O2 Sb2 Te1 (space group I4/mmm) by DFT-r2SCAN => density of states within about 0.2 eV of the Fermi energy 0.075 states/eV per atom
Al2 I1 Na1 S3 (space group Cm) by DFT-PBEsol => wavenumber of the lowest-lying optical phonon at the Brillouin zone centre (negative if imaginary) 35.75 cm-1, mean clamped-ion dielectric constant 4.071, directionally averaged long-wavelength refractive index 2.018
Al2 Fe3 Pb1 (space group P-6m2) by DFT-HSE06 => V/N 17.4 A^3/atom
Cu3 S2 Te2 V1 (space group Cmm2) by DFT-PBEsol => formation enthalpy -0.42 eV per atom